Calculations on tetrakis(dimethylamido)hafnium adsorbed on a full inhibitor layer of butanethiol (bound by BuSH → C4H9S* + ½ H2; 5.6 per nm²), less one molecule per cell, on bare Cu(110) (1.08 nm² cell) with r2SCAN+rVV10 yield a d_min(H_molecule–H_inhibitor) of 2.28 Å, an elevation of the precursor's Hf above the highest non-hydrogen atom of the undisturbed layer of 2.3 Å and a net Bader charge of the adsorbed molecule of 0.01 e.
With r2SCAN+rVV10, we obtain for Mo(C6H6)2 adsorbed on a full inhibitor layer of bis(dimethylamino)dimethylsilane (bound by SiMe2(NMe2)2 → SiC6H17N2* + ½ H2; 2.0 per nm²) on bare Mo(110) (1.54 nm² cell) a d_min(H_molecule–H_inhibitor) of 2.17 Å, an elevation of the precursor's Mo above the highest non-hydrogen atom of the undisturbed layer of 2.0 Å and a net Bader charge of the adsorbed molecule of 0.00 e.
With r2SCAN+rVV10, we obtain for bis(tert-butylimido)bis(dimethylamido)molybdenum adsorbed on a full inhibitor layer of pyridine (bound by pyridine → C5H4N* + ½ H2; 4.5 per nm²) on clean TiN(100) (supercell area of 1.78 nm²) a d_min(H_molecule–H_inhibitor) of 2.03 Å, an elevation of the precursor's Mo above the highest non-hydrogen atom of the undisturbed layer of 4.0 Å and a net Bader charge of the adsorbed molecule of 0.01 e.
With r2SCAN+rVV10, we obtain for bis(tert-butylimido)bis(dimethylamido)molybdenum adsorbed on a full inhibitor layer of butanal (bound by butanal → C4H7O* + ½ H2; 4.0 per nm²) on bare W(110) slab (supercell area of 1.48 nm²) a d_min(H_molecule–H_inhibitor) of 2.11 Å, an elevation of the precursor's Mo above the highest non-hydrogen atom of the undisturbed layer of 3.0 Å and a net Bader charge of the adsorbed molecule of 0.03 e.
Calculations on tricarbonyl(trimethylenemethane)ruthenium adsorbed on a full inhibitor layer of 2,2,6,6-tetramethyl-3,5-heptanedione (enol) (bound by Hthd + NH2* → C11H19O2* + NH3; 1.7 per nm²), less one molecule per cell, on amorphous Si3N4 with 4.3 NH2 and 4.3 NH per nm² (1.16 nm² cell) with r2SCAN+rVV10 (remark: one patch of a glass that a learned potential made; the reference layer relaxed to a lower form; the slab has a lower form) yield a d_min(H_molecule–H_inhibitor) of 2.13 Å, an elevation of the precursor's Ru above the highest non-hydrogen atom of the undisturbed layer of -1.0 Å and a net Bader charge of the adsorbed molecule of -0.03 e.
With r2SCAN+rVV10, we obtain for tricarbonyl(trimethylenemethane)ruthenium adsorbed on a full inhibitor layer of trimethoxy(phenyl)silane (bound by SiPh(OMe)3 + H* → SiC8H11O2* + CH4O; 2.1 per nm²) on amorphous SiO2 with 4.1 OH per nm² (1.45 nm² cell) (remark: one patch of a glass that a learned potential made; the slab has a lower form) a d_min(H_molecule–H_inhibitor) of 2.22 Å, an elevation of the precursor's Ru above the highest non-hydrogen atom of the undisturbed layer of 0.7 Å and a net Bader charge of the adsorbed molecule of -0.01 e.
Calculations on bis(ethylcyclopentadienyl)ruthenium adsorbed on a full inhibitor layer of pivalic acid (bound by tBuCOOH → C5H9O2* + ½ H2; 3.8 per nm²) on bare Ru(0001) slab (supercell area of 1.57 nm²) with r2SCAN+rVV10 yield a d_min(H_molecule–H_inhibitor) of 2.09 Å, an elevation of the precursor's Ru above the highest non-hydrogen atom of the undisturbed layer of 3.1 Å and a net Bader charge of the adsorbed molecule of 0.00 e.